near-interface N vacancy in Al₂O₃/Al₀.₂₅Ga₀.₇₅N(0001), Al₀.₂₅Ga₀.₇₅N side of interface 1, 1.5 Å in, Ga face (0001) against Al₂O₃, bonded to 1 Al + 3 Ga; HISS (remark: one site in one model; one charge is only metastable; the same calculation in HSE06 missed its lab check); E(-1/-2) − E_V, with E_V of Al₀.₂₅Ga₀.₇₅N: 4.89 eV; E(-2/-3) − E_V, with E_V of Al₀.₂₅Ga₀.₇₅N: 4.89 eV
reaction Ni(CH2CHCH2)Cp(g) + 2 SiH3N(CH3)2(g) → NiSi2(s) + 2 CH3NCH2(g) + 4 C2H2(g) + 5 H2(g); r2SCAN+rVV10//rev-vdW-DF2 (remark: this method missed its lab check, putting depositions too far uphill); reaction energy without zero-point or thermal corrections: 10.57 eV; ΔG_rxn (200 °C, each gas at 1 bar): 4.34 eV; ΔG_rxn (300 °C, each gas at 1 bar): 3.24 eV; ΔG_rxn (400 °C, each gas at 1 bar): 2.13 eV
Si [Fd-3m, No. 227], substitutional Ge solute on the Si site at a coherent (111) twin boundary, in the q = 0 charge state; PBEsol on rescaled r2SCAN geometries (VASP) (remark: not checked against measurements); segregation energy at the site closest to the fault plane (negative = bound): -0.013 eV
SiO₂ glass, one triplet O2 molecule, most favorable site in one cell, center to nearest glass atom 2.94 Å before insertion, shortest contact after insertion 2.97 Å for O–O, no thermal motion; r2SCAN+rVV10 (remark: a learned potential made the glass; the search can miss sites where the gas takes an electron or reacts); net Bader charge on the molecule: -0.01 e; molecular spin population as a fraction of that of the isolated molecule: 0.99; molecular bond length: 1.224 angstrom; maximum displacement d_max of any glass atom: 0.10 angstrom; deformation energy of the glass: 0.01 eV
surface reaction CNH₂(ads) → NH₂(ads) + C(ads) on Ni-terminated δ-Ni₂Si(100) (indexed with b < a < c); harmonic transition-state theory on rev-vdW-DF2 (remark: this method missed its lab check on barriers; the surface itself rearranges); base-10 logarithm of the forward reaction rate constant in s⁻¹ at 200 °C: -0.5; base-10 logarithm of the forward reaction rate constant in s⁻¹ at 300 °C: 1.8; base-10 logarithm of the forward reaction rate constant in s⁻¹ at 400 °C: 3.5; base-10 logarithm of the per-site reverse rate constant in s⁻¹ at 300 °C and unit coverages: 1.3
single I_Si defect in the first atomic layer of Ni/Si-terminated NiSi(111), c > a > b cell setting, I does not stay on the site when relaxed; RPBE on rescaled rev-vdW-DF2 geometries (remark: the same calculation in rev-vdW-DF2 missed its lab check on pure metals); I-for-Si substitutional energy with μ(I) = E(HI, gas) − ½E(H₂, gas) and μ(Si) = E(solid Si) per atom: 0.00 eV; seg. energy (ref. like site at depth 4.9 Å, negative favors this site): -3.88 eV
Ir(111), with a quarter layer of O in fcc hollows (2×2), surface Ir atom (bonded to 9 Ir, and to O of the adsorbate; 1.2 Å below the adsorbate-free surface's top heavy atom) beside intact adsorbed HCOOH, coverage 0.98 per nm²; RPBE ΔSCF on r2SCAN+rVV10 geometries; Ir 4f7/2 BE (vs. E_F, one-point calibration to experiment): 60.50 eV; ΔE_B(Ir 4f7/2) relative to the substrate line: -0.31 eV
substitutional fluorine impurity (F_O) in amorphous In-Ga-Zn-O of composition In:Ga:Zn = 1:1:2, O site, original bond lengths Ga–O 1.92 Å, Zn–O 1.94 and 2.03 Å, In–O 2.20 Å, E_F at the CBM, referenced to ½F₂ and ½O₂; r2SCAN meta-GGA (remark: a learned potential made the glass; not checked against measurements; one site in one model); defect formation energy E^f[X^q] for q = +1: -0.87 eV
gaseous SnEtCl, name: chloro(ethyl)tin; r2SCAN-D4//ωB97X-D3(BJ) (remark: not checked against measurements); vertical IP: 8.26 eV; adiabatic ionisation potential (AIP): 7.89 eV; VEA: 1.16 eV; AEA: 1.35 eV; anion VDE: 1.41 eV
PtSi [Pnma, No. 62], freestanding 0.62-nm-diameter nanowire oriented along the [001] direction, 12 atoms per unit cell, composition Pt₆Si₆; r2SCAN meta-GGA (remark: not checked against measurements; partly reconstructed from the ideal cut); E − E_bulk per atom at 0 K: 1.017 eV per atom; effective surface energy γ_eff at 0 K (excess energy per nominal area): 1.68 J/m²
amorphous silicon oxycarbide with 9% C and no H (modelled as Si42C10O64), one CO2 molecule; transition-state theory on r2SCAN+rVV10 (remark: not checked against measurements; the glass is a bond-switching model; may hold only below about 10^3 Pa; for the intact gas, which may also react with the glass; uncertain by an order of magnitude or more; a real film may be far more permeable; in some cells one of the path's saddles is unconfirmed, so the barrier may be too low); log10 permeability in mol/(m s Pa) at 25 °C (dilute-gas limit, median of 5 cells): -22.3
P21/c HfO₂ with 6.25% of the cations replaced by Ce, fully relaxed, single Hf₃₀Ce₂O₆₄ SQS; r2SCAN+rVV10; average Bader charge of Ce: 2.41 e; average Bader charge of Hf: 2.72 e; average Bader charge of O: -1.35 e